Calculated properties

1. antiparallel bilayer of GaSe-type AlSe on HfSe2 midway between AbC AccA and AbC BaaB stacking, sites lettered from the bottom, anions in capitals, strained to a common lattice: DFT (LDA) (remark: not checked against measurements) energy relative to AbC AccA stacking 23.14 meV per unit cell, perpendicular distance between facing atomic planes of neighbouring layers 3.162 Å, electrostatic potential jump from the vacuum below to the vacuum above 96.9 mV
2. α-cristobalite SiO₂(101) surface with 4.9 single silanol groups per nm², band of the O-H stretch of hydrogen-bonded OH bonded to Si (one mode per cell) at the reacting site before the step O-HfCl3* + glycol → O-HfCl2(OCH2CH2OH)* + HCl (earlier: HfCl4 binds at O-H and loses Cl as HCl), 1.6 nm² cell: DFT-PBEsol average interatomic distance in the bonds that stretch 0.985 Å
3. tetragonal Al1 In1 P2 (P4̄m2, tetragonal), Cl interstitial: DFT (r2SCAN) Bader charge of the Cl atom in charge state +1 -0.73 e, Bader charge of the Cl atom in charge state 0 -0.83 e, Bader charge of the Cl atom in charge state -1 -0.92 e
4. Al1 N1, Hf substituting for Al next to an Al-site vacancy, charge 0, spin 1, about Cs symmetry, nucleus: N with 2 Al at 1.81 Å and 1 Hf at 1.95 Å, 3.31 Å from the atom with the most spin: DD-PBE0 on HSE06 geometries isotropic hyperfine parameter A_iso of ¹⁴N 2.59 MHz, dipolar hyperfine coupling T of ¹⁴N (A∥ = A_iso + 2T) 1.07 MHz, ¹⁴N nuclear quadrupole coupling constant -1.30 MHz, net spin within the atom's Voronoi cell 0.045 electrons
5. rhombohedral Bi₂Te₃, Y substituting for Bi: hybrid DFT (HSE06) (remark: this method missed its lab check) only stable charge state 0.00 e
6. 4H-SiC, B substituting for Si next to Mg substituting for Si, on the quasi-cubic site of Si and the quasi-cubic site of Si, net spin 1 μB at charge -2 and 0 μB at charge -3, in a metastable form at charge -3: DFT (r2SCAN) (remark: the pair isn't bound at some charges; this method missed its lab check) (2-/3-) defect level above the top of the valence band 1.79 eV, (2-/3-) defect level below the bottom of the conduction band 0.81 eV
7. Ir(111) with a quarter monolayer of O adsorbed at fcc hollows in a (2×2) pattern, C atom (bonded to 3 H and C; C-C 1.53 Å) of intact adsorbed tBuNH2, coverage 0.98 per nm²: r2SCAN on r2SCAN+rVV10 geometries Bader effective charge of carbon in the ground state -0.01 e
8. W(C₆H₆)₂(g) + 6 (CH₃)₂NNH₂(g) → W(s) + 6 CH₃NCH₂(g) + 6 HCN(g) + 6 CH₄(g): CCSD(T) with measured sublimation enthalpies enthalpy of reaction at 298 K -0.73 eV
9. LiF (100), ligand transfer F* + HI → I* + HF, which hands I to a top Li atom (originally bonded to 5 F), 1.18 nm² cell: rev-vdW-DF2//r2SCAN+rVV10 (remark: r2SCAN+rVV10 missed its lab check on barriers; a higher saddle may lie on the way; no saddle was found; the ligand ends on another atom) overall activation barrier including product desorption (maximum energy increase from any state to a subsequent one) 0.78 eV
10. N vacancy near the interface of Si₃N₄ on polar Al₀.₂₅Ga₀.₇₅N surfaces, 5.0 Å into the amorphous Si3N4 from interface 1, the metal face, (0001), of Al0.25Ga0.75N against Si3N4, at a site bonded to 3 Si: hybrid DFT (HSE06) (remark: one site in one model) total spin magnetization in charge state 0 1 μB, shortest Si-Si distance across the vacancy in charge state 0 2.29 Å, largest local magnetic moment by Hirshfeld analysis, on Si, charge state 0 0.53 μB
11. isolated Sb adatom on the bare MgO(100) surface: transition-state theory on rev-vdW-DF2 (remark: the same calculation in r2SCAN+rVV10 missed its lab check on barriers; the search for paths was incomplete; a saddle lies slightly off the traced path; assumes that the spin changes freely along the path; the prefactor is assumed, and may be tenfold off) single-path hopping rate in the most favourable direction at 25 °C 1.5e+06 s⁻¹, single-path hopping rate in the most favourable direction at 100 °C 3.9e+07 s⁻¹, single-path hopping rate in the most favourable direction at 250 °C 1.8e+09 s⁻¹, single-path hopping rate in the most favourable direction at 400 °C 1.6e+10 s⁻¹
12. cubic N1 Ta1 (Fm3̄m, cubic), unsupported (100) film with a thickness of 2.2 nm, made, 10 atomic layers: PBEsol on rescaled r2SCAN geometries (remark: not checked against measurements) energy ΔE above the bulk crystalline phase (T = 0 K) 0.045 eV/atom, effective surface energy γ_eff at 0 K (excess energy per nominal area) 0.76 J/m^2
13. tetragonal SrTiO3 (I4/mcm), Au on Ti's site, charge -2, spin 1/2, about C1 symmetry, nucleus: Au with 6 O at 2.09 to 2.33 Å, part of the defect and with the most spin: r2SCAN on HSE06 geometries (remark: transition-metal guests' couplings missed their lab check; this charge is never the stable one; some of the distortion may be the host's own; the orbital term is left out, and may be large) A_iso(¹⁹⁷Au) -161 MHz, ¹⁹⁷Au hyperfine anisotropy parameter (A_∥ − a_iso)/2 -23.5 MHz
14. Ti2CN (I41/amd), interstitial Pd, an ordered alloy: DFT (r2SCAN) (remark: not checked against measurements; it pushes an atom of N off its site) heat of solution of Pd from bulk palladium 8.24 eV
15. [In(C₃H₂O₄)₃]³⁻ in aqueous solution, octahedral, singlet, ligand bound by 6 carboxyl O; ligand, in any protonation state: malonate: ωB97M-V/SMD//B3LYP-D4 with no outer waters HOMO energy -9.778 eV, lowest unoccupied MO energy (orbital may be spatially diffuse) 0.692 eV, implicit solvation energy -1357.9 kJ mol⁻¹, dipole moment about the center of mass 4.73 D
16. clean GaN(0001)-2×2 with Ga adatoms, reaction SiH2Cl2(g) → SiH2Cl* + Cl* (dissociative adsorption; SiH2Cl goes to the Ga adatom and Cl to the Ga rest atom) at an adatom and the nearest rest atom (bare Ga and bare Ga), 1.05 nm² cell: r2SCAN+rVV10 (remark: this method missed its lab check on barriers) activation barrier from the adsorbed state 0.11 eV, E_TS relative to separated reactants -0.55 eV, overall activation energy, largest rise from any state to a later one 0.11 eV